First-principles data

Formula	Symmetry	Functional	Volume at 300 K with vibrations by a learned potential [Å³ per atom]
HgSc2Se4	Fd-3m	a learned potential, at 300 K with vibrations, on a structure that the potential relaxed and DFT didn't	25.22